bare α-Al2O3(0001), As atom (bonded to 3 H, and to Al of the surface) of intact adsorbed AsH3, coverage 0.73 per nm² by PBEsol ΔSCF on r²SCAN+rVV10 geometries (remark: not checked against measurements) → As 3d5/2 chemical shift referenced to the arsenic atom bonded to 3 H in the free AsH3 molecule 0.45 eV
loss of I⁻ from SiCl3I on gas-phase electron attachment to leave neutral SiCl3 by r²SCAN-D4//ωB97X-D3(BJ) (remark: not checked against measurements) → thermodynamic energy threshold E_thr at 0 K -0.04 eV
InF⁻ + O dissociation channel of electron attachment to an isolated InOF molecule by r²SCAN-D4//ωB97X-D3(BJ) (remark: not checked against measurements) → thermodynamic energy threshold E_thr at 0 K 1.86 eV
amorphous TiO2 (4.1 OH per nm²) that has undergone O-H* + MoOF4 → O-MoOF3* + HF, reaction MoOF3* + H2 → MoHF3(OH)*, supercell area 1.46 nm², p_gas = 10 Pa by transition-state theory on optB88-vdW//r²SCAN+rVV10 (remark: not checked against measurements; one patch of a glass that a learned potential made; the reference surface relaxed to a lower form; with estimated vibrations) → lg(k/s⁻¹) for the reaction starting from the adsorbed state, 250 °C -6.0
gaseous Sn(NH2)2, name: diamidotin by binary-encounter-Bethe (BEB) theory on Hartree-Fock orbitals with an ωB97M-V threshold (remark: not checked against measurements) → total electron-impact ionization cross section at 10 eV 0.258 Å², total electron-impact ionization cross section at 12 eV 1.09 Å², total electron-impact ionization cross section at 15 eV 2.40 Å², total electron-impact ionization cross section at 20 eV 4.45 Å², total electron-impact ionization cross section at 30 eV 7.16 Å², total electron-impact ionization cross section at 50 eV 9.14 Å²
gas-phase reaction Ga(NMe2)2(OiPr) → Ga(NMe2)2 + OiPr by r²SCAN-D4//PBE0-D3(BJ) (remark: not checked against measurements) → bond dissociation enthalpy at 298 K 351.9 kJ mol⁻¹
an extra F atom in amorphous Ru50Ta50, in one cell, at the highest saddle of the easiest endless path, with nearby atoms Ta 2.09, Ta 2.18, Ta 2.18, Ru 2.20 Å away, without zero-point energy by r²SCAN (remark: not checked against measurements; for H in metallic glasses such barriers are mostly above the measured ones; a learned potential made the glass) → activation energy for permeation per atom relative to F2 gas -0.25 eV, energy barrier to diffusion E_diff 1.81 eV
amorphous InGaZnO4 quenched at 270 K/ps, O atom (bonded to 2 In, 1 Ga and 1 Zn; 3.48 Å from the defect) at an O vacancy (charge 0; the missing O was bonded to 2 Ga and 1 Zn; nearest metals Zn at 1.6 Å, Ga at 1.8 Å, Ga at 1.8 Å, Zn at 3.2 Å and In at 3.4 Å) by HSE06 on r²SCAN geometries (remark: such values missed their lab check; a learned potential made the glass) → ¹⁷O quadrupole coupling constant (C_Q) -2.61 MHz
WSi2 (space group I4/mmm), C11b structure, in shear on (011) along [100], other stresses relaxed by r²SCAN (remark: past the first instability in r2SCAN) → ε_⊥ (normal to the slip plane) at shear strain γ = 17.5% 3.2 %, ε_⊥ (normal to the slip plane) at shear strain γ = 19.2% 3.9 %, ε_⊥ (normal to the slip plane) at shear strain γ = 21% 4.6 %
S at the Σ11 (332)[1-10] symmetric tilt grain boundary in fcc Cu, substituting for Cu 0.7 Å from the boundary plane, one solute atom per 1.20 nm² by r²SCAN (remark: this method missed its lab check) → impurity segregation energy with respect to the substitutional position in bulk Cu (negative = attractive) -0.38 eV
amorphous Si3N4 film surface with NH2 and NH site densities of 4.3 and 4.3 nm⁻², respectively, RuO4 adsorbed on a full inhibitor layer of pivalic acid (bound by tBuCOOH + NH2* → C5H9O2* + NH3; 3.4 per nm²), slab cell with a surface area of 1.16 nm² by transition-state theory on r²SCAN+rVV10 (remark: not checked against measurements; its electronic state is in doubt; one patch of a glass that a learned potential made; the slab has a lower form; with estimated vibrations) → log10[k_des,mol (s⁻¹)] at 150 °C 12.6
ScAl7N8 (space group Cm), Na incorporated on the Sc sublattice, chemically ordered alloy, elemental reservoirs (Δμ_i = 0 for all species) by rev-vdW-DF2 with HSE06 band edges (remark: not checked against measurements) → formation energy (E_F = E_g/2) 5.80 eV, lowest-formation-energy charge state at midgap -2 e
an isolated pair of neutral He and Ru atoms, lowest electronic state found, relative to the separate atoms by scalar-relativistic CCSD(T) (remark: not checked against measurements) → pair potential V(r) at r = 0.07 Å 10363.3 eV, pair potential V(r) at r = 0.1 Å 6034.9 eV, pair potential V(r) at r = 0.125 Å 4167.8 eV, pair potential V(r) at r = 0.15 Å 3018.4 eV, pair potential V(r) at r = 0.25 Å 1148.0 eV, pair potential V(r) at r = 0.3 Å 789.2 eV
c-indium oxide, F–N complex (F_{i}–N_{O}), charge -1, spin 1/2, about C1 symmetry, nucleus: In with 5 O at 2.11 to 2.24 Å and 1 N at 2.19 Å, 2.19 Å from the atom with the most spin by PBEsol on HSE06 geometries (remark: a lower, rearranged state exists; the isotropic part lacks core polarization) → ¹¹⁵In isotropic hyperfine constant -158 MHz, axial hyperfine parameter b for indium-115 (with A∥ = a + 2b) -1.49 MHz
H⁻ + Al(OH)2 dissociation channel of isolated AlH(OH)2⁻ by ωB97M-V//ωB97X-D3(BJ) (remark: not checked against measurements; the ion is at best metastable) → ΔE_diss(0 K) 2.81 eV
Pca21-phase HfO2 with silicon on 3.12% of its cation sites and charge-uncompensated vacancies on 3.12% of its O sites, stress-free, one Hf31SiO62 SQS, monodomain, 1 = long axis, 3 = polarization direction with fluorite as the nonpolar reference by HSE06 (remark: not checked against measurements) → piezoelectric strain constant d33 -2.6 pm/V, piezoelectric strain constant d31 -3.6 pm/V, piezoelectric strain constant d32 -0.7 pm/V, piezoelectric strain constant d15 -3.2 pm/V, piezoelectric strain constant d24 9.4 pm/V, d33,f of a substrate-clamped film along the c axis -3.73 pm/V